Simulation summary

AgMn2Se4 in Fd-3m was studied in r²SCAN, where its shortest Mn–Se bond length equals 2.56 angstrom and its shortest Ag–Se bond length equals 2.57 angstrom.

tetragonal FeNi2Zn in P4/mmm was studied in r²SCAN, where its shortest Fe–Ni bond length equals 2.48 angstrom and its shortest Ni–Zn bond length equals 2.51 angstrom.

rhombohedral Cl8NpRbZn2 in R-3 was studied in r2SCAN+rVV10, where its shortest Zn–Cl bond length equals 2.18 angstrom, its shortest Np–Cl bond length equals 2.75 angstrom and its shortest Rb–Cl bond length equals 3.62 angstrom.

tetragonal CaRh5Zr4 in P4/mmm was studied in r²SCAN, where its shortest Zr–Rh bond length equals 2.70 angstrom and its shortest Ca–Rh bond length equals 3.17 angstrom.

Within r²SCAN, monoclinic K2O8S2Zn in P2_1/c is found to have a shortest S–O bond length of 1.46 angstrom, a shortest Zn–O bond length of 1.99 angstrom and a shortest K–O bond length of 2.65 angstrom.

monoclinic AlGa5Ti6 in C2/m was studied in r²SCAN, where its shortest Ga–Al bond length equals 2.76 angstrom, its first-neighbor distance r(Ti–Ti) equals 2.78 angstrom and its first-neighbor distance r(Ga–Ga) equals 2.79 angstrom.

Within r²SCAN, ZrTiCuAu in P4mm is found to have a shortest Cu–Au bond length of 2.74 angstrom, a shortest Ti–Au bond length of 2.74 angstrom and a shortest Zr–Cu bond length of 2.80 angstrom.

Within r²SCAN, LiPa3U3S8 in R-3m is found to have a shortest Li–S bond length of 2.70 angstrom, a shortest Pa–S bond length of 2.75 angstrom and a shortest U–S bond length of 2.77 angstrom.

Within r²SCAN, TiCuGe in Pnma is found to have a shortest Cu–Ge bond length of 2.38 angstrom and a shortest Ti–Ge bond length of 2.65 angstrom.

Within r²SCAN, orthorhombic Ge2HfPt4Sc in Amm2 is found to have a shortest Pt–Ge bond length of 2.48 angstrom, a shortest Hf–Ge bond length of 2.84 angstrom and a shortest Sc–Ge bond length of 2.85 angstrom.

tetragonal Bi2MgNi2Ti in I-42d was studied in r²SCAN, where its shortest Ti–Ni bond length equals 2.57 angstrom, its shortest Ni–Bi bond length equals 2.60 angstrom and its shortest Mg–Ni bond length equals 2.72 angstrom.

rhombohedral C18H48GeSi3Sn in R3 was studied in r2SCAN+rVV10, where its shortest C–H bond length equals 1.09 angstrom, its shortest Si–C bond length equals 1.88 angstrom, its shortest Sn–C bond length equals 2.19 angstrom and its shortest Ge–Si bond length equals 2.38 angstrom.

RbReO4 in I41/a was studied in r²SCAN, where its shortest Re–O bond length equals 1.73 angstrom and its shortest Rb–O bond length equals 2.91 angstrom.

Within r2SCAN+rVV10, hexagonal trisodium antimonide is found to have a shortest Na–Sb bond length of 3.06 angstrom.

Within r²SCAN, rhombohedral N8Sm5Tb3 in R-3m is found to have a shortest Tb–N bond length of 2.49 angstrom and a shortest Sm–N bond length of 2.50 angstrom.

monoclinic MnNiSb4 in P2/m was studied in r²SCAN, where its shortest Ni–Sb bond length equals 2.54 angstrom and its shortest Mn–Sb bond length equals 2.71 angstrom.

monoclinic Cl8K2PbPu in P2/m was studied in r2SCAN+U, where its shortest Pu–Cl bond length equals 2.59 angstrom, its shortest Pb–Cl bond length equals 2.76 angstrom and its shortest K–Cl bond length equals 2.99 angstrom.

hexagonal B3Ba3F5O9Sr4 in P6_3mc was studied in r²SCAN, where its shortest B–O bond length equals 1.38 angstrom, its shortest Sr–F bond length equals 2.40 angstrom, its shortest Ba–O bond length equals 2.69 angstrom and its shortest Ba–F bond length equals 2.71 angstrom.

monoclinic AgBr4Na in P2_1/c was studied in r2SCAN+rVV10, where its shortest Ag–Br bond length equals 2.47 angstrom and its shortest Na–Br bond length equals 2.89 angstrom.

orthorhombic Ga2InLa6 in Immm was studied in r²SCAN, where its first-neighbor distance r(Ga–Ga) equals 2.61 angstrom, its shortest La–Ga bond length equals 3.09 angstrom and its shortest La–In bond length equals 3.38 angstrom.

Within r²SCAN, monoclinic LaMoN3 in P2_1/m is found to have a shortest Mo–N bond length of 1.77 angstrom and a shortest La–N bond length of 2.45 angstrom.

tetragonal AsLaSe in I4/mmm was studied in r2SCAN+rVV10, where its first-neighbor distance r(As–As) equals 2.87 angstrom and its shortest La–Se bond length equals 3.00 angstrom.

Within r²SCAN, orthorhombic Au4CrPd3 in Immm is found to have a shortest Pd–Au bond length of 2.77 angstrom, a shortest Cr–Pd bond length of 2.79 angstrom and a first-neighbor distance r(Au–Au) of 2.82 angstrom.

cubic CoInSb in F-43m was studied in r²SCAN, where its shortest Co–In bond length equals 2.67 angstrom and its shortest Co–Sb bond length equals 2.67 angstrom.

hexagonal C2Hf4InSn in P-6m2 was studied in r²SCAN, where its shortest Hf–C bond length equals 2.27 angstrom, its shortest Hf–Sn bond length equals 3.07 angstrom and its shortest Hf–In bond length equals 3.12 angstrom.

Within r2SCAN+rVV10, trigonal AsHHgSi in P3m1 is found to have a shortest Si–H bond length of 1.49 angstrom, a shortest Si–As bond length of 2.35 angstrom and a shortest Hg–H bond length of 3.05 angstrom.

Within r²SCAN, monoclinic Hg2K2ORb2 in C2/m is found to have a shortest K–O bond length of 2.54 angstrom, a shortest Rb–O bond length of 2.79 angstrom and a first-neighbor distance r(Hg–Hg) of 2.96 angstrom.

Within r²SCAN, tetragonal CaF5Rb4 in I4/m is found to have a shortest Ca–F bond length of 2.21 angstrom and a shortest Rb–F bond length of 2.82 angstrom.

monoclinic Cl5CsLiU in C2/c was studied in r2SCAN+U, where its shortest Li–Cl bond length equals 2.41 angstrom, its shortest U–Cl bond length equals 2.76 angstrom and its shortest Cs–Cl bond length equals 3.38 angstrom.

monoclinic ordered PdGe0.25Si0.75 in Pm was studied in r²SCAN, where its shortest Pd–Si bond length equals 2.43 angstrom and its shortest Pd–Ge bond length equals 2.51 angstrom.

monoclinic CoCuLi2O8P2 in P2_1/m was studied in r2SCAN+U, where its shortest P–O bond length equals 1.52 angstrom, its shortest Cu–O bond length equals 1.94 angstrom, its shortest Co–O bond length equals 2.05 angstrom and its shortest Li–O bond length equals 2.10 angstrom.

Within r2SCAN+rVV10, monoclinic C4H6O3 in P2_1/c is found to have a shortest C–H bond length of 1.09 angstrom and a shortest C–O bond length of 1.22 angstrom.